At the HSE06 level, Co3PtGeSi3 (R3) shows a formation energy from the elements of -0.24 eV/atom.
At the MACE-MPA-0 (machine-learned potential) level, BiCdBaH (#156) shows a formation energy from the elements of -0.56 eV/atom.